InCu in P-6m2, no. 187 by MACE-MPA-0 (machine-learned potential) => volume 18 Å³ per atom
Al7Te10 in R32, no. 155 by PET-OMat-S (machine-learned potential) => volume 34 Å³ per atom
YAlBN3 in P-3m1 by rVV10 => volume 14 Å³ per atom
NbVO4 in Cmmm, no. 65, -1% uniaxial strain along [100] by CHGNet 0.3.0 (machine-learned potential) => volume 11 Å³ per atom